Calculated properties

| Formula | Symmetry | Case | Functional | Result |
|---|---|---|---|---|
| antifluorite dipotassium telluride | - | wavelength: 850, thickness: 1500, diameter: 20, bias: 2, gap: HSE06, bands: hse06 | HSE06, with r²SCAN's spin-orbit correction | calculated band gap in the photodiode 2.79 eV |
| Ca3Ga3N5 | P-1, No. 2 | - | r²SCAN | density 4.37 g/cm³; energy above competing phases 37 meV/atom; cohesive energy 4.35 eV/atom |
| Mg2ZnP2 | P3m1 | (10-12) surface | r²SCAN | surface energy 0.7 J/m2 |
| TaWSe4 | P-6m2, No. 187 | - | rev-vdW-DF2 | net magnetic moment 0.0 μB/atom |